Calculated properties

Nb2WZn (P4/mmm) was studied in PBEsol+DMFT, where its computed energy band gap equals 0.0 eV.
Within DFT (PBEsol), TiTa2Ir (P42/mmc) is found to have a computed energy band gap of 0.0 eV.